First-principles data

* IrYP in P-6m2: DFT-PBE total magnetic moment per atom 0.00 μ_B/atom
* BiKO<sub>3</sub> in Cmcm: DFT-r2SCAN total magnetic moment per atom 0.00 μ_B/atom
* V<sub>2</sub>PbO<sub>6</sub> in P-3: DFT-r2SCAN total magnetic moment per atom 0.00 μ_B/atom
* LiMgInTeO6 in R3: DFT-HSE06 total magnetic moment per atom 0.00 μ_B/atom
* ThTeSeI<sub>2</sub> in C2/m: vdW-DF3-opt2 total magnetic moment per atom 0.00 μ_B/atom
* PbPt<sub>5</sub>Ge in I4mm: DFT-r2SCAN total magnetic moment per atom 0.00 μ_B/atom
* tetragonal AuO4VZn in I-4: DFT-r2SCAN total magnetic moment per atom 0.00 μ_B/atom
* Nb3TeCl7 in P-3m1: r2SCAN+rVV10 total magnetic moment per atom 0.00 μ_B/atom
* AuOBr in P2<sub>1</sub>/c: r2SCAN+D4 total magnetic moment per atom 0.00 μ_B/atom
* RbBaLaTi3O9 in Pmn21: DFT-r2SCAN total magnetic moment per atom 0.00 μ_B/atom
* SnBaI in R-3m: r2SCAN+rVV10 total magnetic moment per atom 0.00 μ_B/atom
* Tl4Sn3Se5 in P1: r2SCAN+rVV10 total magnetic moment per atom 0.00 μ_B/atom